Formula  Functional  Remark  Calculated electronic band gap taking tail states into account [eV]
melt-quenched amorphous SiAlSrOx (Si:Al:Sr = 45:28:27)  HSE06  a learned potential made the glass  5.54
melt-quenched amorphous AlSiYOx (Al:Si:Y = 39:32:29)  HSE06  a learned potential made the glass  5.58
amorphous Si41Al33La26 oxide  HSE06  a learned potential made the glass  5.51
melt-quenched amorphous Si-Al-Y-O-N (cation ratio Si:Al:Y = 68:25:7, N/(N+O) = 0.13)  r²SCAN  a learned potential made the glass  3.98
melt-quenched amorphous Si-Ti-O-N (cation ratio Si:Ti = 91:9, N/(N+O) = 0.1)  HSE06  a learned potential made the glass  3.86
melt-quenched amorphous La-Si-Al-O-N (cation ratio La:Si:Al = 45:40:15, N/(N+O) = 0.37)  HSE06  a learned potential made the glass  3.99
melt-quenched amorphous Si-Y-Al-O-N (cation ratio Si:Y:Al = 68:18:14, N/(N+O) = 0.34)  HSE06  a learned potential made the glass  4.43
melt-quenched amorphous SiScMgOx (Si:Sc:Mg = 76:14:10)  r²SCAN  a learned potential made the glass  4.39
melt-quenched amorphous AlLaSiOx (Al:La:Si = 50:40:10)  HSE06  a learned potential made the glass  5.30
amorphous Al55Ta45 oxide  HSE06  a learned potential made the glass  5.04
melt-quenched amorphous SiAlOx (Si:Al = 58:42)  HSE06  a learned potential made the glass  5.76
melt-quenched amorphous Si-O-N (N/(N+O) = 0.11)  r²SCAN  a learned potential made the glass  3.98